Calculated properties

According to r2SCAN, Mo3Cr3B4 [Amm2] has a single-crystal elastic constant C11 of 376 GPa, a single-crystal elastic constant C12 of 161 GPa, a single-crystal elastic constant C13 of 168 GPa, a single-crystal elastic constant C22 of 535 GPa, a single-crystal elastic constant C23 of 128 GPa and a single-crystal elastic constant C33 of 460 GPa.
According to r2SCAN, La2NiSnN [P21/m] has a single-crystal elastic constant C11 of 115 GPa, a single-crystal elastic constant C12 of 59.7 GPa, a single-crystal elastic constant C13 of 41.5 GPa, a single-crystal elastic constant C22 of 118 GPa, a single-crystal elastic constant C23 of 69.9 GPa and a single-crystal elastic constant C33 of 119 GPa.
According to r2SCAN, Sc2CoPdGa4 [Amm2] has a single-crystal elastic constant C44 of 29.7 GPa, a single-crystal elastic constant C55 of 70.6 GPa and a single-crystal elastic constant C66 of 90.3 GPa.
At the r2SCAN level, Mg2ZrRh3 [P-3m1] shows a single-crystal elastic constant C11 of 240 GPa, a single-crystal elastic constant C12 of 104 GPa, a single-crystal elastic constant C13 of 97.3 GPa, a single-crystal elastic constant C33 of 251 GPa, a single-crystal elastic constant C44 of 66.9 GPa and a single-crystal elastic constant C14 of 4.9 GPa.
At the r2SCAN level, Sr2Ru2Si2B [C2/m] shows a single-crystal elastic constant C46 of 1.6 GPa.
According to r2SCAN, MgRhPdSb [F-43m] has a single-crystal elastic constant C11 of 149 GPa, a single-crystal elastic constant C12 of 125 GPa and a single-crystal elastic constant C44 of 62.9 GPa.
According to r2SCAN, Fe2Ru4GaAl [P4/mmm] has a single-crystal elastic constant C11 of 418 GPa, a single-crystal elastic constant C12 of 109 GPa, a single-crystal elastic constant C13 of 174 GPa, a single-crystal elastic constant C33 of 355 GPa, a single-crystal elastic constant C44 of 155 GPa and a single-crystal elastic constant C66 of 90.9 GPa.
According to r2SCAN, Ca2Pd4AgSb3 [P-4m2] has a single-crystal elastic constant C11 of 115 GPa, a single-crystal elastic constant C12 of 57.5 GPa, a single-crystal elastic constant C13 of 88.2 GPa, a single-crystal elastic constant C33 of 128 GPa, a single-crystal elastic constant C44 of 11.3 GPa and a single-crystal elastic constant C66 of 12.5 GPa.
At the r2SCAN+U level, SrZnNi(PO4)2 [P-1] shows a single-crystal elastic constant C24 of -7.1 GPa, a single-crystal elastic constant C25 of 8.2 GPa, a single-crystal elastic constant C26 of 8.7 GPa, a single-crystal elastic constant C34 of 3.1 GPa, a single-crystal elastic constant C35 of 7.2 GPa and a single-crystal elastic constant C36 of 2.4 GPa.
At the r2SCAN level, Ag8Al2Sn [C2/m] shows a single-crystal elastic constant C44 of 43.2 GPa, a single-crystal elastic constant C55 of 13.9 GPa, a single-crystal elastic constant C66 of 45.3 GPa, a single-crystal elastic constant C15 of -15.3 GPa, a single-crystal elastic constant C25 of 3.8 GPa and a single-crystal elastic constant C35 of 10.3 GPa.
At the r2SCAN level, ThPdAl [P-62m] shows a single-crystal elastic constant C11 of 151 GPa, a single-crystal elastic constant C12 of 64.9 GPa, a single-crystal elastic constant C13 of 103 GPa, a single-crystal elastic constant C33 of 180 GPa and a single-crystal elastic constant C44 of 51.6 GPa.
At the r2SCAN+rVV10 level, Ag2AuS2 [I4/mmm] shows a single-crystal elastic constant C11 of 122 GPa, a single-crystal elastic constant C12 of 92.1 GPa, a single-crystal elastic constant C13 of 22.6 GPa, a single-crystal elastic constant C33 of 85.9 GPa, a single-crystal elastic constant C44 of 2.6 GPa and a single-crystal elastic constant C66 of 40.0 GPa.
According to r2SCAN+rVV10, Ba2CuAsP [Pmmn] (remark: elastically unstable) has a single-crystal elastic constant C44 of 25.2 GPa, a single-crystal elastic constant C55 of -2.9 GPa and a single-crystal elastic constant C66 of 23.2 GPa.
At the r2SCAN+rVV10 level, Cd2Ge2As3P [C2] shows a single-crystal elastic constant C44 of 41.9 GPa, a single-crystal elastic constant C55 of 27.5 GPa, a single-crystal elastic constant C66 of 45.1 GPa, a single-crystal elastic constant C15 of -13.9 GPa, a single-crystal elastic constant C25 of 1.4 GPa and a single-crystal elastic constant C35 of 9.2 GPa.
At the r2SCAN+rVV10 level, C13H12ClNO2 [P-1] shows a single-crystal elastic constant C11 of 20.1 GPa, a single-crystal elastic constant C12 of 9.0 GPa, a single-crystal elastic constant C13 of 7.1 GPa, a single-crystal elastic constant C22 of 17.1 GPa, a single-crystal elastic constant C23 of 5.0 GPa and a single-crystal elastic constant C33 of 27.3 GPa.
According to r2SCAN+U, Mn2AsPO7 [Cm] has a single-crystal elastic constant C11 of 162 GPa, a single-crystal elastic constant C12 of 67.0 GPa, a single-crystal elastic constant C13 of 85.5 GPa, a single-crystal elastic constant C22 of 166 GPa, a single-crystal elastic constant C23 of 107 GPa and a single-crystal elastic constant C33 of 175 GPa.